V₂O₅ (vanadium pentoxide) (Pnma), Cr_V center / the study of a defect in HSE06 (with r2SCAN+rVV10's lattice and size correction) / HSE06 donor charge transition level below the conduction band minimum 2.44 eV / HSE06 defect acceptor level above the VBM 3.03 eV / deepest defect energy level above the VBM or below the CBM, whichever is closer (DFT-HSE06) 1.25 eV
TaMo2 (I4/mmm), (112) surface / r2SCAN / specific surface energy 3.35 J/m^2
CsMg₄P₃(001) surface (P4/mmm) / band alignment (HSE06, as a correction to r2SCAN+rVV10) / HSE06 driving force for photocatalytic H₂ evolution at pH 7 3.32 eV / HSE06 driving force for water oxidation at pH 7 -2.53 eV / lesser of the H₂ and O₂ evolution margins in neutral water at the lowest-energy facet with the HSE06 hybrid functional -2.53 eV
RbBiS₂ (R3̄m) / r2SCAN+rVV10 / bulk modulus K 44 GPa
Hf₃Cu₄Ge₂ (P6̄2m) / r2SCAN / heat of formation -0.48 eV atom⁻¹
ZrTi₂S (Cmcm) / r2SCAN / heat of formation -0.97 eV atom⁻¹
AgTe₂(101̄) surface (C2/m) / r2SCAN+rVV10 / vacuum work function 4.71 eV
BiMg₂O₂(AsO₄) (Cmcm) / HSE06 / computed direct band gap 4.86 eV / computed energy gap including spin-orbit interaction 4.48 eV / ρ 5.41 g/cc / energy relative to the most stable decomposition products 7 meV per atom
CsLuMgTe₃ (Cmcm) / r2SCAN / heat of formation -1.42 eV atom⁻¹
Rb₂NaYCl₆(110) surface (Fm3̄m) / r2SCAN / ionization energy 7.22 eV
Sc2GeS (R-3m), neutral S vacancy, S-rich / r2SCAN / formation energy E_f 4.98 eV
In4AsP3 (Amm2) / HSE06 with spin-orbit coupling / offset of the lowest direct bandgap above the fundamental bandgap (HSE06 hybrid functional with spin–orbit interaction) 0.00 eV / Eg(HSE06) − Eg(HSE06+SOC) 0.06 eV
Hf₂NbAl (Cmcm) / r2SCAN / ΔE_ads(CO) at the r²SCAN level -3.104 eV
Ca₂Cu₂Sn₃ (Cmcm) / r2SCAN / G-modulus 37 GPa / Young's modulus E 93 GPa
ZrCoSi (Pnma) / r2SCAN / degree of current spin polarization (negative when minority-spin dominated) -8 % / smallest unscreened plasma frequency for any polarisation direction 1.80 eV / free-carrier plasma frequency along the direction where it is highest 1.88 eV / resistivity scaling figure of merit ρ0 × λ 32.6 10⁻¹⁶ Ω m² / resistivity times electron mean free path along the axis where the product is smallest 31.1 10⁻¹⁶ Ω m² / ρλ figure of merit along the least favorable axis 34.0 10⁻¹⁶ Ω m²
AgCu₂SbTe₄ (I4̄2m), Siᵢ center / r2SCAN+rVV10 (remark: with the framework broken) / Si binding energy (one added atom) -1.36 eV
ScSbS₃ (P2₁/m) / r2SCAN+rVV10 / G-modulus 19 GPa / Young's modulus E 49 GPa
Ga₂BiAs (P4̄m2) / r2SCAN+rVV10 / heat of formation -0.15 eV atom⁻¹
LaSbTe(001) surface (P4/nmm) / r2SCAN+rVV10 / specific surface energy 0.48 J/m^2
CaIrP (I4₁md) / r2SCAN / ρ 7.62 g/cc / energy relative to the most stable decomposition products 62 meV per atom / cohesion energy 5.27 eV atom⁻¹ / electronic DOS g(EF) 0.45 per eV per atom
NaYI₄ (P2/m) / r2SCAN / G-modulus 5 GPa / Young's modulus E 13 GPa
Co14Cu (P42/mnm) / r2SCAN / G-modulus 68 GPa / Young's modulus E 185 GPa
YIrZn2 (Cmcm) / r2SCAN / ρ 9.52 g/cc / energy relative to the most stable decomposition products 58 meV per atom / cohesion energy 4.11 eV atom⁻¹ / electronic DOS g(EF) 0.52 per eV per atom
CaNbO₃ (Pnma) / HSE06 / computed direct band gap 1.04 eV / ρ 4.92 g/cc / energy relative to the most stable decomposition products 91 meV per atom
Zr₂CuSi₂ (C2/m) / r2SCAN+rVV10 / bulk modulus K 156 GPa
Ca₂Mg₂As₂O (I4/mmm) / the study of doping limits (r2SCAN, against HSE06's band edges) / EC − EF at the n-type doping limit -0.35 eV / p-type doping limit above the VBM -0.05 eV
Zr3CBi (Cmcm), (130) surface / r2SCAN+rVV10 / specific surface energy 1.51 J/m^2
MnCdSb (P4/nmm) / r2SCAN / computed VBM–CBM gap 0.00 eV
PdCu₇ (Cmmm) / r2SCAN / ρ 9.60 g/cc / energy relative to the most stable decomposition products 4 meV per atom / cohesion energy 3.97 eV atom⁻¹ / electronic DOS g(EF) 0.28 per eV per atom
Tb₂Zn₂Ga₃(131) surface (Cmcm) / r2SCAN / vacuum work function 3.80 eV
Cu₂ZnIn₂S₅ (Cm) / r2SCAN / magnetic moment per atom 0.00 μ_B/atom
MgSnP2 (I-42d) / r2SCAN, without spin-orbit coupling, over all directions / electron band mass 0.19 m_e